PBEsol on HSE06 geometries predicts that Ge on Zr's site next to Ta on Zr's site in monoclinic ZrO2 in P21/c (charge 0, spin 1/2, about C1 symmetry, nucleus: Ta with 7 O at 1.96 to 2.25 Å, part of the defect, 3.89 Å from the atom with the most spin) (remark: transition-metal guests' couplings missed their lab check; this charge is never the stable one; the PAW potential made test molecules' isotropic parts too large; the isotropic part lacks core polarization) has an isotropic ¹⁸¹Ta hyperfine coupling a of -11.0 MHz.

HSE06 gives the Ta-La pair (Ta_Hf–La_Hf) in baddeleyite-type HfO2 (charge +1, spin 1/2, about C1 symmetry, nucleus: Ta with 7 O at 1.89 to 2.23 Å, part of the defect, 3.91 Å from the atom with the most spin) (remark: transition-metal guests' couplings missed their lab check; the PAW potential made test molecules' isotropic parts too large; the isotropic part lacks core polarization; in a test radical the isotropic part was over 25% off the all-electron value) an isotropic ¹⁸¹Ta hyperfine coupling a of -0.56 MHz.